DFT (r2SCAN) run on (331)-oriented Nb3Al3C surface in Fd-3m finished: γ_surf = 2.25 J/m^2
r2SCAN+rVV10 run on yttrium diselenide (YSe2) in Immm, (010) face finished: γ_surf = 0.50 J/m^2
DFT-PBEsol run on (130)-oriented Nb3AlC surface in Cmcm finished: γ_surf = 2.41 J/m^2
DFT (r2SCAN) run on (110)-oriented Hf2O surface in Pnnm finished: γ_surf = 1.99 J/m^2